MnCp2 adsorbed on α-cristobalite SiO2(101) with 4.9 single silanols per nm², associative (non-dissociative) adsorption at 0.61 nm⁻²; r2SCAN+rVV10; shortest interfacial Mn-O bond, adsorbate Mn to substrate O 2.61 Å; maximum change in Mn–C bond length upon adsorption 0.140 Å; largest C-C bond length change upon adsorption -0.012 Å
amorphous In-Ga-Zn-O (In:Ga:Zn = 3:2:1), O atom (bonded to 3 In; 2.71 Å from the defect) at interstitial H (charge +1; as a hydroxyl; nearest metals Zn at 2.4 Å, Ga at 2.5 Å, In at 2.6 Å, In at 2.9 Å and Ga at 3.0 Å); HSE06 on r2SCAN geometries (remark: such values missed their lab check; a learned potential made the glass); ¹⁷O C_Q 5.63 MHz
beta-silicon nitride, substitutional Cr on the Si site (Cr_Si), charge -1, spin 3/2, about Cs symmetry, nucleus: Si with 4 N at 1.66 to 1.74 Å, 2.97 Å from the atom with the most spin, mean of 2 alike; DD-PBE0 on HSE06 geometries (remark: the isotropic part lacks core polarization); ²⁹Si a_iso -6.40 MHz; anisotropic part b of the silicon-29 hyperfine interaction (where A∥ = a + 2b) 0.47 MHz
4-layer stack of GaSe in AbbA BccB AbbA BccB stacking, stacking sequence read from the bottom up, capital letters denote anions; LDA (remark: not checked against measurements; the LDA lacks long-range dispersion); binding energy per interface between layers 8.88 meV/Å²
zinc-blende Si0.5Ge0.5 (space group F-43m), vacancy-B pair (V_Si–B_Si), an ordered alloy, charge 0, spin 1/2, about Cs symmetry, nucleus: Ge with 3 Si at 2.41 to 2.46 Å, 3.7 Å from the atom with the most spin, mean of 2 alike; HSE06 (remark: rough, as it's sensitive to the k-mesh; the isotropic part lacks core polarization); isotropic ⁷³Ge hyperfine constant -35.2 MHz; ⁷³Ge anisotropic hf coupling A_aniso (A∥ = A_iso + 2A_aniso) -2.78 MHz
Si-terminated bare CoSi2(111) surface (outermost trilayer Si-Co-Si), F atom (bonded to Si of the surface; one of 2 alike) of reacted F2 (split into 2 × F (on Si)), adsorbed at an areal density of 0.91/nm²; r2SCAN ΔSCF on r2SCAN+rVV10 geometries (remark: its lab check passed, but had no case like this; other products may be lower); E_B(F 1s) (E_F = 0, calibrated to one experimental line) 684.79 eV
gas-phase dissociative ionization e⁻ + SeEtF → SeEt + F⁺ + 2 e⁻; ωB97M-V//ωB97X-D3(BJ) (remark: not checked against measurements); reaction threshold energy from thermochemistry at 0 K 20.91 eV
amorphous In-Ga-Zn oxide (In:Ga:Zn = 3:1:1), In atom (neighbours O at 2.03, 2.03, 2.14, 2.23 and 2.23 Å; nearest metal Ga at 3.05 Å; 2.49 Å from the defect) at an O vacancy (charge +2; the missing O was bonded to 2 In and 2 Zn; nearest metals Zn at 2.2 Å, In at 2.4 Å, In at 2.5 Å, Zn at 2.7 Å and Ga at 3.4 Å); r2SCAN ΔSCF (remark: not checked against measurements; a learned potential made the glass; without the cell's charged background, about 0.2 eV higher per unit of positive charge); In 3d XPS binding energy shift vs. the mean over In atoms in the defect-free film 0.34 eV
C dangling bond with three Si neighbors and an added H atom near the polar 4H-SiC/SiO2 interface, distance from interface 2 0.9 Å, within 4H-SiC, (000-1) C-face in contact with SiO2; HISS (remark: one site in one model; shallow levels aren't counted; a lower structure may be missing); charge state stable throughout the bandgap of 4H-SiC 0.00 e
R3m InGaZnO4 with 11.1% of the Ga atoms replaced by Sn (1.4×10²¹ cm⁻³), crystalline, separate Ga and Zn layers, periodic dopants (q = 0), undoped r2SCAN cell, w/o SOC; r2SCAN (remark: not checked against measurements); height of the Fermi level above the conduction band bottom 1.296 eV
decomposition of surface-bound SiH3N(CH3)2 to surface-bound SiH2N(CH3)2 and hydrogen adatom on Mo(110); RPBE//rev-vdW-DF2 (remark: not checked against measurements); reaction energy E_rxn, non-interacting separate adsorbates -0.29 eV
gas-phase reaction GaMe3 → GaMe2 + Me; a collision-limit estimate on r2SCAN-D4//PBE0-D3(BJ) (remark: not checked against measurements); log₁₀ of the upper-bound high-pressure-limit rate coefficient in s⁻¹ at 200 °C -14.1; log₁₀ of the upper-bound high-pressure-limit rate coefficient in s⁻¹ at 300 °C -8.4; log₁₀ of the upper-bound high-pressure-limit rate coefficient in s⁻¹ at 400 °C -4.5